Simulation summary

compound, space group, case, functional, remark, result
cubic AlAs, -, "Sn dopant on an Al site, substitution level 1/16", r²SCAN+D3(BJ), "doubtful: the moment doesn't fit the electron count, so bands are partly filled on this k-mesh", net spin magnetisation per cell 0.704 Bohr magnetons; maximum atom-resolved spin moment 0.103 Bohr magnetons
Ag2BrCl3, Pm, "sheet, 1 layer", v2-sregTM, -, electronic density of states near the Fermi level (within about 0.2 eV) 1.110 states/eV per atom
(11-20) Mg3Pd4Al2 surface, No. 164, 8.7-Å-thick slab, rev-vdW-DF2, -, work function Φ 4.37 eV
Pb3Ti2SnO9, Cm, -, LAK, doubtful, CBM effective mass 1.71 m_e
RuFeIr3, -, "(001) film, about 10 Å thick (on the ordered crystal's own axes), with Pd for the outermost Ir", vdW-DF-C09, -, magnetic moment per atom 0.35 μB per atom
MgLa2P2, P4/mbm, -, SevenNet-l3i5 (machine-learned potential), -, lowest q = 0 optical phonon frequency ν_opt (minus sign if imaginary) 57.40 1/cm
HfSnS2SeTe, No. 1, -, rev-vdW-DF2, -, electronic density of states near the Fermi level (within about 0.4 eV) 0.272 states/eV per atom; alloy formation enthalpy from the Pm parent compounds Hf2S2SeTe and Sn2S2SeTe 20.30 meV/atom
(101) CuAl2Se4 surface, No. 121, 4.8-Å-thick slab, HSE06, -, electronic density of states near the Fermi level (within about 0.2 eV) 0.779 states/eV per atom
Ga6AlSb7, No. 8, "neutral Sb antisite on the Ga site (site 4 of 6), 42-atom simulation cell", PBEsol, -, mean outward relaxation of the nearest neighbours around the defect 0.258 angstrom; maximum atomic displacement in the host lattice 0.275 angstrom
Y3IrPdAgIn3, No. 143, "neutral Ir interstitial, relative to the pure elements, supercell of 27 atoms", r2SCAN, -, formation energy 1.40 eV
Ca2RhZn3, No. 194, -, PBEsol+DMFT, -, calculated band gap Eg 0.00 eV
(10-10) PdNiIn3 surface, No. 164, 15.4-Å-thick slab, PET-OMat-S (machine-learned potential), -, γ_surf 0.99 J/m²
LuPd2Si2, I4/mmm, "Pt substituting for Pd, 1 in 10", r2SCAN, -, electronic density of states near the Fermi level (within about 0.4 eV) 0.450 states/eV per atom
(110) Ga2Al3N5 surface, No. 139, 8.2-Å-thick slab, r2SCAN, -, conduction band minimum below the vacuum level 2.54 eV
Sr3Pt4Ge2, No. 12, -, PBEsol, -, electronic density of states near the Fermi level (within about 0.2 eV) 0.403 states/eV per atom; isotropic shear modulus μ (Hill approximation) 20.82 GPa; Young's modulus E in the Hill approximation 56.81 GPa; Voigt-Reuss-Hill Poisson ratio ν_VRH 0.364; isotropic aggregate VP 3.182 km/s; polycrystalline transverse sound velocity 1.470 km/s
K3RbLi4Te4, No. 107, -, PBEsol, -, polycrystalline transverse sound velocity 1.868 km/s; Debye temperature ΘD from the average sound velocity 199.6 K
La2NiGa6, Fm-3m, "(111) surface, 10.2 Å film", BEEF-vdW, doubtful: it includes the strain energy of another functional's geometry, γ_surf 1.11 J/m²
TaMo3CN3, No. 156, "neutral C antisite on the N site (site 2 of 3), 32-atom simulation cell", PBEsol, -, electronic density of states near the Fermi level (within about 0.4 eV) 0.315 states/eV per atom
(11-20) Hf4ZnAlN2 surface, No. 187, 8.0-Å-thick slab, AM05, doubtful: it includes the strain energy of another functional's geometry, γ_surf 2.29 J/m²
Fe3Pd5, No. 123, -, EAM (force field), -, c44 84.21 GPa; Voigt-Reuss-Hill Poisson ratio ν_VRH 0.361; isotropic aggregate VP 4.906 km/s; polycrystalline transverse sound velocity 2.285 km/s; Debye temperature ΘD from the average sound velocity 320.4 K
(100) Ca2Ag surface, No. 139, 3.7-Å-thick slab, HISS, doubtful, electronic density of states near the Fermi level (within about 0.2 eV) 0.548 states/eV per atom
GaAl3P3As, No. 8, "neutral Cu interstitial, relative to the pure elements, supercell of 32 atoms", N12, doubtful: it includes the strain energy of another functional's geometry, formation energy 1.46 eV
(11-20) La2CoSi surface, No. 160, 6.1-Å-thick slab, PBEsol, -, work function Φ 2.97 eV
HfPt6Cu, No. 123, "neutral Cu vacancy defect, relative to the pure elements, supercell of 32 atoms", PET-OMAD-S (machine-learned potential), -, formation energy 1.06 eV